Q: What does r²SCAN give for an O atom (bonded to 1 In, 2 Ga and 1 Zn; 2.76 Å from the defect) at an O vacancy (charge +2; the missing O was bonded to 2 In and 1 Zn; nearest metals Zn at 2.1 Å, In at 2.2 Å, In at 2.4 Å, Ga at 3.1 Å and Ga at 3.4 Å) in am-InGaZnO4 (remark: not checked against measurements; a learned potential made the glass; without the cell's charged background, about 0.2 eV higher per unit of positive charge; with the core hole its sign may differ)?
A: The initial-state O 1s binding-energy shift (relative to its element's mean in the defect-free film) is 0.47 eV and the initial-state O 1s binding-energy shift (relative to the same atom without the defect) is 0.15 eV.